Task: estimate the rev-vdW-DF2 result for PbBrI [P3m1] (under biaxial strain of -0.8% in the (0001) plane).
Answer: total energy per atom referenced to zero strain 0.469 meV/atom and mean in-plane normal stress in the tension-positive convention -0.232 GPa

Q: What does PET-MAD-S 1.6 (machine-learned potential) give for HfTi2CN2 [I4mm] (ε_biax = +2.4% in the (001) plane, all other strains zero)?
A: The total energy per atom referenced to zero strain is 22.85 meV/atom and the mean in-plane normal stress in the tension-positive convention is 13.45 GPa.

Q: What does PBE give for B20 CoSi [P213] (+0.8% biaxial strain in the (111) plane)?
A: The total energy per atom referenced to zero strain is 1.871 meV/atom and the mean in-plane normal stress in the tension-positive convention is 3.259 GPa.

Task: estimate the PBEsol result for ZrNb3Si2Ge2 [Pmm2] (-0.8% biaxial strain in the (001) plane) (remark: doubtful).
Answer: total energy per atom referenced to zero strain 2.392 meV/atom

Q: What does PBEsol give for Ta2O5 [Pmmn] (+1.5% biaxial strain in the (100) plane)?
A: The total energy per atom referenced to zero strain is 6.865 meV/atom and the mean in-plane normal stress in the tension-positive convention is 5.310 GPa.

Task: estimate the PET-OMAD-S+D3(BJ) (machine-learned potential) result for mercurous bromide [I4/mmm] ([110], [001] shear strain component = +3.38%).
Answer: total energy per atom referenced to zero strain 0.941 meV/atom and shear stress component 0.320 GPa

Q: What does MACE-MPA-0 (machine-learned potential) give for Hg2MnLu [P4/mmm] (under biaxial strain of -2% in the (100) plane)?
A: The total energy per atom referenced to zero strain is 2.916 meV/atom and the mean in-plane normal stress in the tension-positive convention is -0.933 GPa.

Q: What does r2SCAN give for Ba2ZrTiO6 [P4/mmm] (+2% biaxial strain in the (110) plane, other dimensions held)?
A: The total energy per atom referenced to zero strain is 12.63 meV/atom and the mean in-plane normal stress in the tension-positive convention is 7.351 GPa.